When HfClI₃ (P6₃mc, #186) is calculated with r2SCAN+D3(BJ) (remark: doubtful: two programs disagree under rev-vdW-DF2), the mean atomic volume is 44.6 Å³/atom.

We ran HSE06 on RbInI4O12 (C2) and found that its theoretical density is 4.570 g/cm³, its ⟨d_NN⟩ is 1.869 Å, its unit-cell edge length a is 13.37 Å, its unit-cell edge length b is 5.604 Å, its c-axis lattice parameter is 9.338 Å and its lattice parameter β (conventional cell) is 110.8 degrees.

When V₅MnFe₄ (P4/mmm, #123) (under biaxial strain of +1.5% in the (001) plane) is calculated with r²SCAN (remark: doubtful), the near-Fermi-level density of states (DOS, window half-width ≈ 0.2 eV) is 0.667 states/eV per atom, the spin polarisation of the electronic states near the Fermi level is 32.54 % and the largest local spin magnetic moment μ_spin is 2.601 Bohr magnetons.

We ran LDA on In₃Ga₃N₂As₄ (P3m1, #156) and found that its formation energy from the elements is -0.13 eV/atom.

We ran r²SCAN on Co₃NiGe₄ (Pm, #6) and found that its formation energy from the elements is -0.15 eV/atom.

We ran HSE06 on Co3AuSn6 (R-3m) and found that its calculated energy gap is 0.00 eV.

We ran WC on Cd2Mg4S5Se (P3m1) and found that its calculated energy gap is 1.21 eV.

When Au₂CdSiSe₄ (I-42m, #121) is calculated with PBE0, the mean atomic volume is 25.3 Å³/atom.

We ran vdW-DF on TaS₂ (R-3m, #166) (uniaxial strain ε = +3.6% along [11-20]) and found that its near-Fermi-level density of states (DOS, window half-width ≈ 0.2 eV) is 0.573 states/eV per atom.

When LiLuNiPb (F-43m, #216) (under biaxial strain of +1% in the (001) plane) is calculated with rev-vdW-DF2 (remark: doubtful: the gap is so narrow that the bands may be inverted), the hole effective mass m_h* harmonically averaged over directions is 0.220 m_e.

We ran optPBE-vdW on Ca₂CrO₄ (I4/mmm, #139) (applied [110]–[001] shear of +4.5%) and found that its near-Fermi-level density of states (DOS, window half-width ≈ 0.2 eV) is 0.371 states/eV per atom, its spin polarisation of the electronic states near the Fermi level is 90.83 %, its largest local spin magnetic moment μ_spin is 1.782 Bohr magnetons, its strain-induced change in total energy is 6.337 meV per atom and its shearing stress is 3.785 GPa.

When IrBi₂ (C2/m, #12) is calculated with PBEsol, the bulk modulus K is 52 GPa.

We ran MACE-MPA-0 (machine-learned potential) on WTaCo₃Ir (R3m, #160) and found that its formation energy from the elements is -0.15 eV/atom.

When TiNiCo6 (I4/mmm) is calculated with PBEsol, the mean atomic volume is 10.8 Å³/atom.

When Hf₃TiC₃N (Amm2, #38) is calculated with BEEF-vdW, the mean atomic volume is 11.8 Å³/atom.

When Cr₄Mn₃Ru (Pmmm, #47) is calculated with MACE-MPA-0 (machine-learned potential), the bulk modulus K is 98 GPa.